Calculated properties

At the HISS level, interstitial-type H defect near the boundary of non-crystalline HfO₂ on non-crystalline In₃GaZn₂O₈ (site in a-HfO₂ at 6.2 Å from interface no. 2, bound to 1 O in the +1 state and to 3 Hf in the -1 state) (remark: one site in one model; shallow levels aren't counted) shows a charge state stable throughout the band gap of amorphous In₃GaZn₂O₈ of 1 e.
At the RPBE + transition-state theory with r²SCAN vibrations level, the Ni monovacancy on the Al termination of CsCl-type NiAl(111) (without reconstruction, thermodynamically most stable termination) (remark: the same calculation in r2SCAN missed its lab check on pure metals' adatoms; this ideal face wouldn't be stable in equilibrium) shows a log10 of the defect diffusion coefficient in cm²/s at 300 °C of -15.6, a log10(δD_s / cm³ s⁻¹) at 100 °C, stoichiometric crystal of -44.6, a log10(δD_s / cm³ s⁻¹) at 300 °C, stoichiometric crystal of -31.9 and a log10(δD_s / cm³ s⁻¹) at 400 °C, stoichiometric crystal of -28.3.
According to PBEsol Born charges, the cell's unreacted O-H bonds (3, held in place) around the step O-H* + HfCl4 → O-HfCl3* + HCl on (101)-oriented alpha-cristobalite SiO₂ with 4.9 Q3 Si-OH surface sites per nm² (1.6 nm² per periodic cell) (remark: not checked against measurements; the product may have lower forms; rough, from few k-points) has a total infrared stretching intensity after the reaction step, polarised perpendicular to the surface of 29 km/mol.
At the LDA level, ZB GaN containing 8.33% lanthanum (cation basis) (fully relaxed, single Ga₄₄La₄N₄₈ SQS) (remark: not checked against measurements; sensitive to the k-mesh or electronic state) shows an E − E_wz of 14.7 meV per formula unit.
According to LAK on r²SCAN geometries, SiGe (F-43m) with P on 6.25% of the Ge sites (1.5×10²¹ cm⁻³) (ordered alloy, periodic array of neutral dopants, at the undoped r2SCAN lattice, no spin-orbit coupling) (remark: the same calculation in HSE06 missed its lab check) has a calculated Δ(E_C − E_V) on doping for the host-like band edges of 0.004 eV.
At the PBEsol at r²SCAN's lattice level, a Nᵢ center in monoclinic ZrO₂ (defect charge +1, C1 point symmetry) shows a mean N–O distance (defect N to 2 O neighbours) of 1.471 Å.
According to r²SCAN, a Ga atom (bonded to 4 O; 1.70 Å from the defect) at an O vacancy (charge 0; the missing O was bonded to 2 Ga and 1 Zn; nearest metals Ga at 1.6 Å, Zn at 1.6 Å, Ga at 1.7 Å, Zn at 3.1 Å and In at 3.3 Å) in am-InGaZnO₄ (remark: such values missed their lab check; a learned potential made the glass; the sign means little, as η is near 1) has a C_Q (e²qQ/h) of ⁷¹Ga of -17.1 MHz and an EFG asymmetry parameter η of 0.98.
According to ωB97X-D3(BJ), gaseous SnBr3 (name: tin tribromide) has a ZPE of 0.063 eV.
At the r²SCAN+rVV10 level, one Bi atom on free-standing monolayer 1H-WS2 with two neighbouring empty S columns (where it lands, in a periodic sheet of 77 atoms) shows an E_HOMO vs. vacuum level on the side with the atom of -5.55 eV and a LUMO energy referenced to vacuum at the atom-bearing face of -5.15 eV.
According to RPBE//rev-vdW-DF2, the reaction Rh(CH3)Cl2* → RhCl2* + CH3* on Al/Rh-terminated RhAl(110) has an activation barrier relative to the adsorbed reactant of 0.88 eV.
According to r²SCAN-D4//ωB97X-D3(BJ), the gas-phase bond fission of MnI(CO)₃ yielding Mn(CO)₃ + I (remark: not checked against measurements; the double hybrid and the other functionals disagree; a ground state's spin is unsure) has a BDE at 0 K of 3.10 eV.
According to rev-vdW-DF2, TiBr₂(a) → TiBr(a) + Br(a) on the Al-terminated (110) face of Al₃Ti (remark: this method missed its lab check; the program warned about an electronic state) has an activation barrier relative to the adsorbed reactant of 0.73 eV.
At the LAK on r²SCAN geometries level, an O atom (bonded to 1 In and 3 Zn; 1.67 Å from the defect) at interstitial H (charge +1; as a hydroxyl; nearest metals Zn at 2.5 Å, Zn at 2.5 Å, Zn at 2.5 Å, In at 2.6 Å and In at 2.7 Å) in a-InGaZnO (In:Ga:Zn = 2:1:2) (remark: such values missed their lab check; a learned potential made the glass; the structure isn't a minimum in HSE06) shows a ¹⁷O QCC (C_Q) of -2.13 MHz.
At the transition-state theory on rev-vdW-DF2//r²SCAN+rVV10 level, the reaction MoO2Cl2 → MoO2Cl* + Cl* at a full inhibitor layer of 3-hexyne (bound by hexyne → C6H9* + ½ H2; 3.4 per nm²), less one molecule per cell, on clean (110) facet of W (1.48 nm² supercell, gas pressure 10 Pa) (remark: not checked against measurements; an unconfirmed saddle; with estimated vibrations) shows a common logarithm of the forward reaction rate coefficient (per second, from the adsorbed state) at 400 °C of 10.3.
According to transition-state theory on rev-vdW-DF2//r²SCAN+rVV10 (no better than guessing on published processes), the initial uptake of isopropoxodimethylaluminium after the inhibitor bis(dimethylamino)dimethylsilane (100 Pa; a full layer wherever it stays) on bare Cu(111) as against amorphous SiO₂ with 4.1 × 10¹⁴ OH/cm² (precursor partial pressure 10 Pa) (remark: this method missed its lab check on sticking probabilities; first steps on ideal surfaces, not a film's selectivity; one patch of a glass that a learned potential made; the reference surface relaxed to a lower form; the slab has a lower form; this approach missed its lab check on selectivity; uptake on Cu(111) may be too high; uptake on SiO2 is rough) has a log10 of the uptake rate ratio of Cu(111) to SiO₂ at 150 °C of 2.0.
According to ωB97M(2)//PBE0-D3(BJ), the gas-phase reaction Al(N(CH3)2)2(acac) → Al(CH3C(O)CHC(CH2)O)(N(CH3)2) + HN(CH3)2 (acac: acetylacetonate) (remark: the same calculation in ωB97M-V missed its lab check on main-group barriers; the saddle lies below the separated products) has an enthalpy barrier at 298 K for one step of 125.7 kJ/mol.